| Formula | Space group | Functional | Result |
|---|---|---|---|
| ZrO | Pm-3m, #221 | r2SCAN meta-GGA | density 6.27 g/cm³; energy above competing phases 231 meV/atom; cohesive energy 6.93 eV/atom; states at Fermi level 0.78 per eV per atom |
| NiGe5As4 | I-4 | HSE06 hybrid DFT | density 5.46 g/cm³; energy above competing phases 71 meV/atom |
| Li2CuGe | F-43m, #216 | r2SCAN meta-GGA | density 4.83 g/cm³; energy above competing phases -24 meV/atom; cohesive energy 3.06 eV/atom; states at Fermi level 0.25 per eV per atom |
| RbCdAsTe3 | Pmn21, #31 | r2SCAN meta-GGA | density 4.55 g/cm³; energy above competing phases 35 meV/atom; cohesive energy 2.44 eV/atom |
| CoO2 | Pnnm, #58 | r2SCAN+U | density 6.03 g/cm³; energy above competing phases 128 meV/atom; states at Fermi level 0.02 per eV per atom |
| (NO)(PF6) | P213, #198 | r2SCAN+rVV10 | density 2.67 g/cm³; energy above competing phases 15 meV/atom; cohesive energy 3.96 eV/atom |
| BaSr2GaO4F | I4/mcm, #140 | r2SCAN meta-GGA | density 5.67 g/cm³; energy above competing phases -45 meV/atom; cohesive energy 5.35 eV/atom |
| Rh8Zn3Si5 | Pm, #6 | r2SCAN meta-GGA | density 8.68 g/cm³; cohesive energy 5.05 eV/atom; states at Fermi level 0.35 per eV per atom |